Computed values

formula, symmetry, case, theory, remark, effective mass of electrons [m₀]
In4GaP5, Imm2, +1.5% uniaxial strain along [001], DFT-PBE, -, 0.04
CaCH₂O₃Cl, C2/m, (001) plane strained biaxially by +2%, DFT-PBEsol, doubtful, 2.75
Cd1 Mo1 O6 Se1, -, atomically thin sheet, DFT-PBEsol, -, 2.03
Ge1 O6 Sr1 Ti2, P4/mmm, at 2 gigapascals, DFT-PBEsol, doubtful, 0.57
Al2 La1 Lu1 O6, P4/mmm, -, r²SCAN+D3(BJ)-ATM, -, 0.52
O6 Sn1 Sr2 Ti1, Pmm2, -, DFT-PBEsol, -, 1.13
Ge2 O6 Zr1, C222, -, DFT-PBEsol, -, 0.83
Cd1 Mg1 O4 Zn2, R3m, -, DFT-PBEsol, -, 0.15
Mn1 O3 Zn1, R32, -, DFT-PBEsol, doubtful, 3.08
SnGeS4, P-3m1, -, optB86b-vdW, -, 0.41
Hf1 O6 Pb2 Sn1, P4/mmm, at 15 gigapascals, revTPSS, -, 0.25
Cd1 Mg2 O8 Zn5, Cm, "(001) biaxial strain, ε∥ = +1%, ε⊥ = 0", DFT-PBEsol, -, 0.18